monoclinic hafnium oxide, complex formed by C on the O site and Lu on the Hf site (C_{O}–Lu_{Hf}), charge 0, spin 1/2, on the O site with 3 Hf at a mean 2.08 Å, about C1 symmetry, nucleus: Hf with 7 O at 2.05 to 2.22 Å, 3.07 Å from the atom with the most spin
functional: HSE06
remark: the isotropic part lacks core polarization
¹⁷⁷Hf HFC principal value Aii (lowest in magnitude): 9.69 MHz
¹⁷⁷Hf principal hyperfine coupling constant (middle by magnitude): 9.97 MHz
hafnium-177 hyperfine interaction tensor eigenvalue farthest from zero: 12.4 MHz